Calculated properties

PBEsol run on tetragonal (P42/nmc) HfO2 co-doped with Y on 6.25% and Sc on 6.25% of the cation sites, with compensating vacancies on 3.12% of the O sites, stress-free, one quasi-random Hf28Y2Sc2O62 cell (remark: the same calculation in r2SCAN+rVV10 missed its lab check; the tetragonal cell is distorted, and is tetragonal only on average) finished: mean static permittivity (at fixed strain) = 27.5, lowest principal static permittivity (at fixed strain) = 23.2, middle principal static permittivity (at fixed strain) = 28.2, highest principal static permittivity (at fixed strain) = 31.0
r2SCAN run on TiAl3 in I4/mmm, titanium-site iridium (IrTi) finished: Bader charge of Ir = -3.45 e, magnetic moment of Ir = 0.0 μB, relaxation volume = -6.4 Å³, shortest Ir-Al distance = 2.66 Å
PW6B95-D3(BJ)//ωB97X-D3(BJ) run on product complex of the gas-phase protolysis Ir(acac)(CO)2 + N2H4 → Ir(NH2NH)(CO)2 + Hacac, singlet; Hacac: acetylacetone (enol), acac: acetylacetonate (remark: not checked against measurements) finished: enthalpy at 298 K relative to the separated reactants = 35.3 kJ/mol
RPBE on rescaled r2SCAN geometries run on TaP in I4_1md, free-standing (112) nanofilm (thickness 1.74 nm), 16 atomic layers, unlike faces with the top one Ta-terminated (remark: not checked against measurements) finished: excess energy over the bulk crystal (0 K) = 0.235 eV/atom, excess energy per nominal surface area (0 K) = 2.05 J/m²
HISS + transition-state theory with r2SCAN prefactors run on V_O in a-Ga-Zn-O (Ga:Zn = 1:2), 156-atom sample no. 4 (remark: a learned potential made the glass; not checked against measurements; the highest saddle's energy is only estimated) finished: activation energy of the defect's diffusivity (charge +2, 100 to 400 °C) = 2.04 eV, log10 of the diffusivity's Arrhenius prefactor in cm²/s (charge +2, 100 to 400 °C) = 0.0
r2SCAN+rVV10 run on a 6-atom Ta cluster on Si(111), with one CH3 on each top Si atom, lowest form found, unreacted with the surface (remark: this method missed its lab check; may include a change of the surface itself; rests on an intact structure that is metastable against reacting with the surface) finished: binding energy per atom against isolated adatoms (positive if bound) = 4.65 eV, energy to detach one atom as an isolated adatom = 5.83 eV
PBEsol on r2SCAN+rVV10 geometries run on M-phase (P21/c) Hf0.5Zr0.5O2 (011) film with 8 layers of metal ions and vacuum on both sides, Hf and Zr in alternate planes, with 3 H2O taken up on each face per 38 Å² cell (remark: not checked against measurements; sensitive to the arrangement of H) finished: magnitude of the difference between its faces' vacuum levels = 0.04 eV
r2SCAN+rVV10 run on non-crystalline Ta2O5 with 4.7 surface OH groups per square nanometer, MoO2Cl2 adsorbed, 1.27 nm² cell (remark: not checked against measurements; includes a surface proton's move; one patch of a glass that a learned potential made; the slab has a lower form) finished: molecular adsorption energy (negative if bound) = -1.77 eV